Computed values

r²SCAN run on CuSi₂P₃ (space group Cc, monoclinic), (101) surface finished: specific surface energy = 0.93 J/m²
r²SCAN run on SrPd₂As₂ (space group I4/mmm, tetragonal), (105) surface finished: specific surface energy = 0.72 J/m²
r²SCAN run on SrAgGe (space group P6̄m2, hexagonal), (101̄2) surface (remark: perhaps lowered by a distortion) finished: specific surface energy = 0.64 J/m²
r²SCAN+rVV10 run on In₂GeS (space group P4̄m2, tetragonal), (111) surface finished: specific surface energy = 0.71 J/m²
r²SCAN run on YMgCo₂Ni₂ (space group Imm2, orthorhombic), (103) surface finished: specific surface energy = 1.75 J/m²
r²SCAN run on Cs₂MgS₂ (space group Ibam, orthorhombic), (110) surface finished: specific surface energy = 0.21 J/m²
r²SCAN run on NbW₂Mo₈ (space group C2/m, monoclinic), (110) surface finished: specific surface energy = 3.34 J/m²
r²SCAN run on ThMg (space group P4/nmm, tetragonal), (102) surface finished: specific surface energy = 0.97 J/m²
r²SCAN run on Co₃CuN (space group Pm3̄m, cubic), (100) surface finished: specific surface energy = 2.02 J/m²
GGA-PBEsol run on Y₂Ni₃Ir (space group R3̄m, rhombohedral), (011̄5) surface, nonmagnetic calculation finished: specific surface energy = 1.86 J/m²
GGA-PBEsol run on Ti₂NbSn (space group Cmcm, orthorhombic), (001) surface finished: specific surface energy = 1.92 J/m²
r²SCAN+rVV10 run on double perovskite Cs₂AgAsCl₆, (331) surface (remark: perhaps lowered by a distortion) finished: specific surface energy = 0.31 J/m²
r²SCAN run on Ta₂BC (space group Cmcm, orthorhombic), (101) surface finished: specific surface energy = 2.28 J/m²
r²SCAN+rVV10 run on Sc3Sb2Se (space group C2/m), (10-1) surface finished: specific surface energy = 0.67 J/m²
r²SCAN run on BaIn2Te4 (space group Cccm), (021) surface (remark: may be polar) finished: specific surface energy = 0.34 J/m²
r²SCAN+rVV10 run on CuCdGaS₃ (space group Cm, monoclinic), (112̄) surface finished: specific surface energy = 0.69 J/m²
r²SCAN run on Y₂Ni₂Ga (space group Immm, orthorhombic), (013) surface, nonmagnetic calculation finished: specific surface energy = 1.39 J/m²
r²SCAN run on Fe₄CoSn (space group P4/mmm, tetragonal), (001) surface finished: specific surface energy = 0.69 J/m²
r²SCAN run on Hf6PtAl2 (space group P-62m), (10-11) surface finished: specific surface energy = 2.11 J/m²
r²SCAN+rVV10 run on Zr₂Nb₂C₃ (space group C2/m, monoclinic), (101) surface finished: specific surface energy = 2.41 J/m²
r²SCAN run on ScNbPd₂Sn₂ (space group R3m, rhombohedral), (101̄1) surface (remark: may be polar) finished: specific surface energy = 1.65 J/m²
r²SCAN+rVV10 run on Bi₃GeSe₆ (space group R3, rhombohedral), (21̄1̄3) surface finished: specific surface energy = 0.31 J/m²
r²SCAN run on Li₁₀BaMg₂ (space group Fmmm, orthorhombic), (101) surface finished: specific surface energy = 0.46 J/m²
r²SCAN run on ScCrO₃ (scandium chromite) (space group R3c, rhombohedral), (112̄0) surface finished: specific surface energy = 1.82 J/m²
r²SCAN run on Hf₄N₃ (space group R3̄m, rhombohedral), (101̄4) surface finished: specific surface energy = 2.26 J/m²
r²SCAN run on Sr₅Ti₅O₁₃ (space group P1̄, triclinic), (010) surface finished: specific surface energy = 1.13 J/m²
r²SCAN run on ThCr2Si2-type LaCo₂Si₂ (space group I4/mmm, tetragonal), (001) surface finished: specific surface energy = 1.42 J/m²
r²SCAN+rVV10 run on Ba3SrCa2W2O12 (space group P1), (103) surface finished: specific surface energy = 1.32 J/m²
r²SCAN+rVV10 run on SrCaMgP2 (space group Cmc21), (011) surface finished: specific surface energy = 1.00 J/m²
r²SCAN+rVV10 run on CaSn2Sb2 (space group Cmcm), (001) surface finished: specific surface energy = 0.48 J/m²
r²SCAN+rVV10 run on BaBPO5 (space group P3221), (10-10) surface finished: specific surface energy = 0.69 J/m²
r²SCAN run on hexagonal lithium peroxide (space group P6₃/mmc, hexagonal), (101̄1) surface finished: specific surface energy = 0.89 J/m²